Computed values

orthorhombic LaTiO3 (space group #62) by r2SCAN+rVV10 => magnetic moment per atom 0.00 Bohr magnetons per atom; vs expt.: LaTiO3 (phase not stated): saturation moment per atom 0.0014 μB (polycrystal, 4.2 K, weak ferromagnet, approximate value)
rhombohedral SrGa2P2 (space group #166) by G0W0 from r2SCAN, with spin-orbit coupling where it matters, averaged at 300 K, over all directions => direction-averaged hole mass from G0W0 0.173 m_e
tetragonal Rh8Sn (space group #139) by DFT-r2SCAN => ΔEf -0.07 eV atom⁻¹
monoclinic CaFe3Al9 (space group #12) by DFT-r2SCAN => K0 102 GPa
tetragonal NaFeO2 (space group #92) by r2SCAN+U (remark: without scattering by spins) => a-axis lattice thermal conductivity κ_lat at 300 K (r2SCAN+U, phonon BTE) 3.33 W m-1 K-1, lattice thermal conductivity along the b axis at 300 K (BTE, r2SCAN+U) 3.33 W m-1 K-1, c-axis lattice thermal conductivity at 300 K from the Boltzmann transport equation with r2SCAN+U 5.00 W m-1 K-1, phonon thermal conductivity κph in the direction where it is highest, from the Boltzmann equation with r2SCAN+U at 300 K 5.00 W m-1 K-1, average lattice thermal conductivity of the isotopically pure crystal at 300 K (BTE, r2SCAN+U) 3.89 W m-1 K-1
orthorhombic MgGeO3 (space group #61) by DFT-HSE06 => optical permittivity ε_opt 2.98, frequency of the lowest Γ-point optical mode 60 1/cm, frequency of the highest optical mode at the Γ point (LO–TO splitting included) 929 1/cm
tetragonal MoPd8 (space group #139) by DFT-r2SCAN => e-ph-limited resistivity at 300 K, minimised over current direction 16.68 uOhm cm
tetragonal Nb5Ga3 (space group #140) by DFT-r2SCAN => K0 176 GPa
tetragonal La3HfPd12 (space group #123) by the Boltzmann equation for a metal (on r2SCAN's electron-phonon coupling, with PBEsol's spin-orbit correction) => conduction-electron mean free path at 300 K calculated with r2SCAN plus any correction for spin-orbit interaction 24.4 nm, ρph(300 K) from r2SCAN with any SOC correction 11.03 uOhm cm, electrical resistivity of a square nanowire 8 nm wide at 300 K (r2SCAN, with any SOC correction) 19.2 uOhm cm, r2SCAN Drude scattering time τ of electrons at 300 K, including any SOC correction 32.2 fs, ρ_max/ρ_min over crystal directions 1.11, e-ph-limited resistivity at 300 K, minimised over current direction 10.67 uOhm cm
cubic ordered Mg0.25Hg0.75Se (space group #215), temperature: 300 by Boltzmann equation in the hybrid HSE06 => HSE06-BTE average phonon linewidth normalized by frequency at 300 K 8.60 %
orthorhombic CsLuCdTe3 (space group #63) by G0W0 from r2SCAN (with r2SCAN's spin-orbit coupling added) => calculated minimum direct band gap (G0W0+SOC) 2.62 eV, calculated difference between the direct and fundamental band gaps (G0W0+SOC) 0.05 eV
monoclinic Zr2NiCu (space group #11) by DFT-r2SCAN => volumetric mass density 7.44 g/cm³, formation energy with respect to competing phases 15 meV atom⁻¹, cohesive energy Ec 5.28 eV atom⁻¹, density of states at the Fermi level 0.60 per eV per atom
monoclinic AgAlTeS (space group #9) by DFT-r2SCAN => largest principal value of the r2SCAN BTE lattice thermal conductivity tensor at 300 K 1.38 W m-1 K-1
rhombohedral KInO2 (space group #166) by r2SCANh (remark: without LO-TO splitting) => highest Γ-point phonon frequency 500 1/cm
monoclinic ZnGeAsP (space group #9) by DFT-r2SCAN => volumetric mass density 4.79 g/cm³, formation energy with respect to competing phases 3 meV atom⁻¹, cohesive energy Ec 3.16 eV atom⁻¹
cubic Cr2Ru (space group #227) by DFT-PBEsol => K0 295 GPa
trigonal SbTe2 (space group #164) by DFT-r2SCAN => Fermi velocity (RMS average) 10.69 10⁵ m/s, plasma frequency along the a axis 6.95 eV, ωp (E ∥ b) 6.95 eV, ħω_p,c 8.13 eV, average plasma frequency parallel to the layers calculated with r2SCAN 6.95 eV
monoclinic Sr2YAg5Se6 (space group #12) by DFT-r2SCAN => volumetric mass density 6.14 g/cm³, formation energy with respect to competing phases 6 meV atom⁻¹, cohesive energy Ec 3.80 eV atom⁻¹
chalcopyrite AuInS2, (2 1 1) surface plane by DFT-r2SCAN (remark: perhaps lowered by a distortion) => surface energy 0.19 J/m²
orthorhombic Ta6W5Ru (space group #71) by DFT-r2SCAN => shear modulus 102 GPa, Young modulus 271 GPa
tetragonal Hg2SiTe4 (space group #82) by DFT-r2SCAN => high-frequency dielectric constant ε∞ (r2SCAN) 11.37
orthorhombic Bi2TiO5 (space group #36), compare: mixture by LDA against the same mixture relaxed again => LDA energy relative to the mixture of competing phases 36 meV atom⁻¹
orthorhombic TlAc3O6 (space group #36) by DFT-r2SCAN => calculated Kane parameter Ep for the transition across the lowest direct bandgap 0.20 eV
orthorhombic YSnGe (space group #63) by DFT-r2SCAN => ΔEf -0.68 eV atom⁻¹